{"formula": "trigonal Co1 Fe8 Ni1", "sg": "P3m1", "xc": "DFT-r2SCAN", "net magnetization [Bohr magnetons per atom]": 2.49}
{"formula": "tetragonal Co1 Fe1 Pt2", "sg": "P4/mmm", "case": "cell parameters taken from MoCoPt2", "xc": "DFT-PBEsol", "net magnetization [Bohr magnetons per atom]": 1.38}